Sc6In2O (Fm-3m), Cd substituting for In, 1 in 8 / HSE / mean density of states in a window of roughly ±0.4 eV centred on EF 0.822 states/eV per atom
ordered Cs1.5KLi0.5Bi (R-3m) / rev-vdW-DF2 / elastic modulus C44 3.75 GPa / Poisson's ratio (Voigt–Reuss–Hill average) 0.260 / aggregate compressional wave velocity VP 2.138 km/s / polycrystalline shear wave velocity 1.217 km/s / Debye characteristic temperature from elastic data 113.4 K
Al5 Sr1 Zn2(010) surface (Immm), 18.3 Å film / HSE / mean density of states in a window of roughly ±0.2 eV centred on EF 0.280 states/eV per atom
Ti5TaSb2 (P-4m2), neutral Ta-on-Sb antisite, 32-atom cell / r²SCAN+SOC / mean density of states in a window of roughly ±0.4 eV centred on EF 1.199 states/eV per atom
Ga1 In1 Se3 Te1 Zn1 (P1), neutral Te antisite on the Se site (site 3 of 3), 35-atom cell, from the pure elements / PET-OMAD-S (machine-learned potential) / E_f 0.5 eV
Co1 Cu2 In3 (C2/m) / HSE / volume per atom 16 A^3/atom
Pd6 Sb1 Sc1 (P4/mmm) / GGA-PBEsol / mean density of states in a window of roughly ±0.4 eV centred on EF 0.413 states/eV per atom
TaNb2MoCo8 (Cm), neutral Co vacancy (site 3 of 4), 36-atom cell / r²SCAN / average outward movement of the atoms coordinating the defect site -0.037 angstrom / maximum host-atom displacement 0.085 angstrom